- IrAsS (P2<sub>1</sub>3), at the lattice parameters of IrSbS: r2SCAN+D3(BJ) (remark: without LO-TO splitting) ω<sub>max</sub>(Γ) 334 1/cm
- In<sub>3</sub>AlSbAs<sub>3</sub> (Pmm2): PBEsol (remark: without LO-TO splitting) ω<sub>max</sub>(Γ) 322 1/cm
- C2SiGe3 (Cm): PBEsol (remark: without LO-TO splitting) ω<sub>max</sub>(Γ) 966 1/cm
- Hg<sub>3</sub>STe<sub>2</sub> (P6<sub>3</sub>mc): PBEsol (remark: without LO-TO splitting) ω<sub>max</sub>(Γ) 247 1/cm